DFT results

antipolar Pbca-Hf₀.₅Zr₀.₅O₂ with 12.5% of the host cations replaced by yttrium and 3.12% of the oxygen sites left vacant to compensate, epitaxially strained to the (111) plane of the polar phase at 0% biaxial strain, in its own lowest-energy orientation, single Hf₁₄Zr₁₄Y₄O₆₂ SQS by r²SCAN+rVV10 -> mean Bader charge of Y 2.25 e, mean Bader charge of Hf 2.72 e, mean Bader charge of Zr 2.68 e, mean Bader charge of O -1.36 e